Simulation summary

Within PBE+D3(BJ), MgSnN2 (R3m) is found to have an arithmetic mean of the Voigt and Reuss shear moduli of 51.88 GPa, a Young's modulus E in the Hill approximation of 135.2 GPa, a C11 of 212.7 GPa, a C12 of 84.71 GPa, a C13 of 54.52 GPa and a C33 of 215.6 GPa.

C₂Co₃Fe₃Pb₂ (P4̄m2) was studied in PET-OMat-S (machine-learned potential), where its arithmetic mean of the Voigt and Reuss shear moduli equals 64.10 GPa, its Young's modulus E in the Hill approximation equals 164.1 GPa, its energy relative to the ordered Pmmm structure equals -1.572 meV per atom, its Poisson's ratio from the Hill-averaged bulk and shear moduli equals 0.280, its polycrystalline P-wave velocity equals 4.379 km/s and its aggregate shear-wave velocity V_S equals 2.421 km/s.

Within LDA, diamond cubic Si (Fd-3m) is found to have an arithmetic mean of the Voigt and Reuss shear moduli of 62.32 GPa, a Young's modulus E in the Hill approximation of 153.7 GPa, a C11 of 159.2 GPa, a C12 of 64.27 GPa and a C44 of 74.78 GPa. Experiment gives it a shear modulus of 65.97 GPa (298 K), a Young's modulus of 165 GPa, a C11 of 166 GPa (single crystal, 300 K), a C12 of 63.9 GPa (diamond, single crystal, pure) and a C44 of 79.6 GPa (diamond, single crystal, pure).

Within PET-OMAD-S (machine-learned potential), ordered CdS₀.₁₂₅Te₀.₈₇₅ (Pmmm) is found to have an arithmetic mean of the Voigt and Reuss shear moduli of 22.36 GPa and a Young's modulus E in the Hill approximation of 59.14 GPa.

Within SevenNet-l3i5 (machine-learned potential), HfO₅W (Cc) is found to have an arithmetic mean of the Voigt and Reuss shear moduli of 53.26 GPa, a Young's modulus E in the Hill approximation of 135.1 GPa, a Poisson's ratio from the Hill-averaged bulk and shear moduli of 0.268, a polycrystalline P-wave velocity of 4.519 km/s, an aggregate shear-wave velocity V_S of 2.543 km/s and a Θ_D (elastic) of 360.7 K.

ordered In₀.₅Ga₀.₅As₀.₅P₀.₅ (Pmn2₁) was studied in PET-OMat-S (machine-learned potential), where its arithmetic mean of the Voigt and Reuss shear moduli equals 33.43 GPa and its Young's modulus E in the Hill approximation equals 84.47 GPa.

Within PBEsol, C₆GeSi₅ (P3m1) (on the lattice of SnSi5C6) is found to have an arithmetic mean of the Voigt and Reuss shear moduli of 168.1 GPa, a Young's modulus E in the Hill approximation of 379.6 GPa, a C11 of 416.7 GPa, a C12 of 71.88 GPa and a C13 of 27.31 GPa.

Mo2GeSi3 (Aem2) was studied in PET-OMAD-S (machine-learned potential), where its arithmetic mean of the Voigt and Reuss shear moduli equals 150.5 GPa, its Young's modulus E in the Hill approximation equals 358.8 GPa, its Poisson's ratio from the Hill-averaged bulk and shear moduli equals 0.192, its polycrystalline P-wave velocity equals 7.474 km/s, its aggregate shear-wave velocity V_S equals 4.613 km/s and its Θ_D (elastic) equals 633.9 K.